Computed values

When orthorhombic GaIr2Ca2 in #71 is calculated with PBEsol, the formation energy is -0.54 eV/atom.
We ran MACE-MPA-0 (machine-learned potential) on neutral germanium on the gallium site (GeGa) in trigonal Ga2ZnGeO6 in #164 (40-atom cell, μi = μi(pure element)) and found that its formation energy E_f is 0.93 eV.
When Cs substituting for Ba in Ba2HfMoO6 in Fm-3m (1 in 8) is calculated with PBEsol, the density of states within about 0.4 eV of the Fermi energy is 0.434 states/eV per atom, the total spin moment per cell is 0.000 μB and the maximum local spin moment is 0.000 μB.
When a neutral lanthanum-site vacancy (VLa) (next to 6 S) in trigonal La3SeS2 in #164 (24-atom cell, μi = μi(pure element)) is calculated with r2SCAN (remark: doubtful), the formation energy E_f is 2.40 eV.
We ran PET-OMat-S (machine-learned potential) on tetragonal ReMnSr2Si2 in #115 and found that its Hill-averaged shear modulus GH is 27.07 GPa, its Hill-averaged Young's modulus is 67.34 GPa, its polycrystalline Poisson's ratio ν (Hill average) is 0.244, its polycrystalline longitudinal elastic wave velocity vl is 3.834 km/s, its vt (polycrystal) is 2.232 km/s and its ΘD (elastic) is 255.3 K.
We ran r2SCAN on a boron-on-carbon substitution (BC) in calcite calcium carbonate in #167 (on 1 of 8 sublattice sites) and found that its theoretical widest band gap in the vicinity of the Fermi level is 5.490 eV and its theoretical ε(lowest unoccupied) − ε(highest occupied) is 0.255 eV.
When orthorhombic In5SbP2S3 in #25 is calculated with PET-OMat-S (machine-learned potential), the mean atomic volume is 29.5 Å^3/atom.
We ran r²SCAN+D3(BJ) on Nb3Te2Se4 in P1 and found that its mean atomic volume is 23.9 Å^3/atom.
We ran HISS on the (010) surface of Y6Rh5Cu in Cmmm (21.5 Å film) and found that its WF is 3.44 eV.
When neutral hafnium on the aluminum site (HfAl) (next to 8 Al and 4 Hf) in monoclinic Al5Cr2Hf in #12 (calculated in a cell of 32 atoms) is calculated with HSEsol+SOC, the density of states within about 0.4 eV of the Fermi energy is 0.398 states/eV per atom.
When trigonal GaZn2Au2Sc in #164 is calculated with PBEsol, the mean atomic volume is 16.6 Å^3/atom.
When a neutral S vacancy in MnS2O6F2 in P-3 (33-atom cell) is calculated with rVV10 (remark: doubtful), the theoretical widest band gap in the vicinity of the Fermi level is 0.568 eV and the theoretical ε(lowest unoccupied) − ε(highest occupied) is 0.494 eV.
When a neutral sodium interstitial (Na_i) in cubic TlNaCs2F6 in #225 (calculated in a cell of 40 atoms) is calculated with LMBJ (remark: doubtful), the total spin moment per cell is 1 μB and the maximum local spin moment is 0.264 μB.
We ran SG4 on the (100) surface of Sr5Zn2 in C2/c (9.1 Å film) and found that its WF is 2.45 eV.
When a two-dimensional (2D) nanosheet of SnHfSe4 is calculated with LDA (remark: doubtful), the WF is 6.10 eV.
We ran r²SCAN+D3(BJ) on a selenium-on-tellurium substitution (SeTe) (site 4 of 4) in orthorhombic TiGeTe4 in #36 (on 1 of 24 sublattice sites) and found that its lattice parameter a is 3.893 angstrom, its b-axis lattice constant is 15.98 angstrom, its c-axis length is 10.83 angstrom, its average distance from the impurity site to the 3 nearest atoms is 2.609 angstrom and its atomic volume change ΔΩ/Ω0 is -0.508 %.
We ran r2SCAN on monoclinic V5Se2S2 in #12 and found that its density of states within about 0.4 eV of the Fermi energy is 0.646 states/eV per atom and its mixing enthalpy with respect to I4/m V5Se4 and I4/m V5S4 is -2.553 meV atom⁻¹.
We ran HSE06 on the (100) surface plane of tetragonal CuPdHfSi2 in #119 (7.5 Å slab) and found that its density of states within about 0.2 eV of the Fermi energy is 0.233 states/eV per atom.
When ScZr2As in Cmcm is calculated with r2SCAN, the density of states within about 0.4 eV of the Fermi energy is 0.813 states/eV per atom.
When Fr2ZnCdSbAs in Cm is calculated with HSE06, the formation energy is -0.41 eV/atom.
When the (001) surface plane of tetragonal CdPb4S5 in #87 (8.8 Å slab) is calculated with TM, the electron affinity χ is 3.35 eV.
We ran PET-OMat-S (machine-learned potential) on orthorhombic Ni3Ru2Cu2Mo in #25 and found that its Hill-averaged shear modulus GH is 65.72 GPa, its Hill-averaged Young's modulus is 178.1 GPa, its highest Γ-point phonon frequency of the simulation cell is 276.9 cm^-1, its mixing enthalpy with respect to Pmm2 MoRu4Ni3 and Pmm2 MoCu4Ni3 is 30.47 meV atom⁻¹, its polycrystalline Poisson's ratio ν (Hill average) is 0.355 and its polycrystalline longitudinal elastic wave velocity vl is 5.423 km/s.
We ran PBEsol on a (001)-oriented slab of CuAg8 (t_film ≈ 11 Å, surface ∥ parent {311}_cubic, outermost Ag → Au) and found that its average distance from each atom to its closest neighbor is 2.723 angstrom, its vertical distance between the top and bottom atoms is 9.205 angstrom and its substituent–host nearest-neighbor distance in the film is 2.753 angstrom.
We ran HSE06 on a neutral F vacancy in NaMgSO4F in C2/c (32-atom cell, from the pure elements) (remark: doubtful: it includes the strain energy of another functional's geometry) and found that its formation energy E_f is 6.92 eV.
We ran r²SCAN+SOC on a neutral Ga vacancy in Sc4RuCu2Ga in R-3m (32-atom cell) and found that its density of states within about 0.4 eV of the Fermi energy is 0.616 states/eV per atom.
When a chlorine-on-oxygen substitution (ClO) (site 2 of 4) in orthorhombic AlSc3O6 in #36 (on 1 of 24 sublattice sites) is calculated with r2SCAN, the substitutional energy is 5.72 eV.
When orthorhombic Al3B2As5 in #44 is calculated with PBEsol, the theoretical band gap Eg is 0.58 eV.
When Pb substituting for Si in SiO2 in I-42d (1 in 16) is calculated with DD-r²SCANH, the theoretical widest band gap in the vicinity of the Fermi level is 7.841 eV and the theoretical ε(lowest unoccupied) − ε(highest occupied) is 7.841 eV. Experimentally, undoped SiO2 (amorphous, fused silica) has a band gap of 9.0 eV (298 K).
We ran r2SCAN on a carbon-on-nitrogen substitution (CN) in tetragonal RaHN in #107 (on 1 of 8 sublattice sites) and found that its lattice parameter a is 4.202 angstrom, its c-axis length is 6.610 angstrom, its mean dopant–nearest-neighbour distance is 1.134 angstrom and its atomic volume change ΔΩ/Ω0 is 1.251 %.
We ran LDA on the (010) surface of Sc7Co2Se2 in Imm2 (20.7 Å film) and found that its WF is 3.96 eV.
When the (010) surface plane of monoclinic SnCsFBr2 in #11 (6.6 Å slab) is calculated with HISS+SOC (remark: doubtful: the cells may differ in a second way, such as a distortion that only some of them made, so their differences needn't come from the stated change), the theoretical lowest direct bandgap is 4.506 eV.
We ran r2SCAN on Ge substituting for Sn in ScPt9Sn2 in P4/mmm (1 in 4) and found that its substitutional energy is 0.66 eV.